{"formula": "Tc3C2", "sg": "Cmcm, orthorhombic", "xc": "r2SCAN", "E_f [eV per atom]": 0.19}
{"formula": "CdS2", "sg": "Pbca, orthorhombic", "xc": "r²SCAN+rVV10", "E_f [eV per atom]": -0.48}
{"formula": "Sr2YSc2O6", "sg": "I4/mmm, tetragonal", "xc": "r2SCAN", "E_f [eV per atom]": -3.37}
{"formula": "NiRu3IrPt2", "sg": "Pnma", "xc": "r2SCAN", "E_f [eV per atom]": 0.01}